1. AsNb (I41md, #109): r²SCAN+rVV10 (remark: doubtful) theoretical energy of the lowest unoccupied state relative to the highest occupied state 0.063 eV
2. GeSiO4 (C2221), neutral F interstitial, 24-atom cell: DFT-PBE displacement d_max of the most displaced host atom 0.738 Å
3. Al2GaIn2P5 (Cm, #8), neutral missing In atom (v(In)) (site 2 of 2), simulation box of 30 atoms: DFT-PBEsol (remark: doubtful) total spin moment ms of the cell 0.405 μ_B, maximum atom-resolved spin moment 0.085 μ_B
4. α-quartz BeF2, neutral missing F atom (v(F)), simulation box of 27 atoms: DFT-PBEsol total spin moment ms of the cell 1 μ_B, maximum atom-resolved spin moment 0.156 μ_B
5. ordered In0.5Ga0.5Se (R3m, #160), freestanding sheet, layer count 2: PBE+D3 (remark: doubtful) ionization energy 5.75 eV
6. ordered Mg0.5Zn0.5O (Pmc21, #26): DFT-PBEsol average volume per atom 11.9 A^3/atom
7. HgSSeZn (11-20) (P3m1, #156), 8.3 Å thick: DFT-PBE electron affinity χ 4.48 eV
8. corundum (Al2O3), (0001) facet, 6.6 Å thick: DFT-PBE ionization energy 6.86 eV
9. Al2CuRu (110) (P4/mmm, #123), 8.5 Å thick: DFT (LDA) surface energy γ 1.91 J/m²
10. hexagonal PtSn (11-20), 8.2 Å thick: DFT-PBEsol E_vac − EF 4.65 eV
11. GeSi7 (R3), As substituting for Ge, 1 in 4: DFT-r2SCAN unit cell dimension a 9.446 Å, cell length c 5.769 Å, ⟨dNN⟩ (dopant site, 4-fold coordination) 2.447 Å, ΔV/V (per-atom volumes) -0.220 %
12. ZrGa2-type Al2Ti (100), 3.9 Å thick: MACE-MPA-0 (machine-learned potential) surface energy γ 1.71 J/m²
13. C3GeSi3Sn (11-20) (P3m1, #156), 6.8 Å thick: DFT-r2SCAN electron affinity χ 4.33 eV
14. ordered Mg0.8Cd0.2O (I4/m, #87), substitutional Cu on the Cd site (Cu(Cd)), site fraction 1/4: DFT-PBE theoretical largest energy gap near the Fermi level 1.325 eV, theoretical energy of the lowest unoccupied state relative to the highest occupied state 0.458 eV
15. PtSi, (100) film, about 11 Å thick: DFT-PBE theoretical bandgap 0.00 eV
16. zinc-blende BeSe (F-43m): GLLB-SC theoretical bandgap 4.28 eV [observed: band gap = 4.2 eV]
17. AlInO6Sc2 (R3, #146): DFT-PBEsol average volume per atom 11.0 A^3/atom
18. MgZnSi2O6 (R3): DFT-PBEsol E_form -2.58 eV atom⁻¹
19. LiGaSe2 (I-42d), (110) surface, 4.2 Å film: vdW-DF2 electron affinity χ 3.48 eV
20. ordered Zr0.5Ti0.5Si2 (F222, #22), neutral missing Si atom (v(Si)) (next to 9 Si, 2 Ti and 3 Zr), simulation box of 36 atoms: DFT-r2SCAN near-Fermi-level density of states (DOS, window half-width ≈ 0.4 eV) 0.385 states/eV per atom
21. CdGeO8Sn2Zn2 (C2/m, #12): DFT-PBEsol average volume per atom 12.8 A^3/atom
22. ZrTiN2 (Pmmn), neutral Ti vacancy, 32-atom cell: DFT-PBEsol near-Fermi-level density of states (DOS, window half-width ≈ 0.4 eV) 0.385 states/eV per atom
23. MgF2 (Pa-3), (001) surface, 7.5 Å film: PBE0@PBE theoretical minimum vertical band gap 8.382 eV [observed: bulk MgF2 (P42/mnm): band gap = 12.0 eV]
24. Al2Mg (11-20) (P-3m1, #164), 7.4 Å thick: vdW-DF-C09 (remark: doubtful) near-Fermi-level density of states (DOS, window half-width ≈ 0.2 eV) 0.535 states/eV per atom